Calculated properties

Within rev-vdW-DF2//r²SCAN+rVV10, the reaction O-HfCl3* + N2H4 → O-HfCl2(NHNH2)* + HCl (co-reactant's ligand exchange; following O-H* + HfCl4 → O-HfCl3* + HCl; the grafted Hf is bonded to one O and one OH of the surface) on α-cristobalite SiO2(101) with 4.9 single silanols per nm² (1.63 nm² cell) (remark: not checked against measurements) is found to have an adsorption energy before reaction (negative if bound) of -1.34 eV, a reaction energy (from the separated reactants to the separated products) of 0.42 eV, a reaction energy (from the separated reactants to the separated products, at the best site found) of 0.31 eV, a reaction energy (from the separated reactants to the adsorbed products, before desorption) of 0.11 eV and a desorption energy of the gaseous product of 0.32 eV.

Within r²SCAN+rVV10, the etch step (*Si)(*SiH)SiCl2 + Cl2(g) → (*SiH)SiCl3 + *SiCl (Cl2 breaking the Si-Si back bond; once the site has reacted with 1 HCl) on (110)-oriented silicon in which every top surface atom carries one H atom (cell area 1.25 nm²) (remark: not checked against measurements) is found to have an adsorption energy before reaction (negative if bound) of -0.24 eV and a reaction energy (from the separated reactants to the product) of -4.35 eV.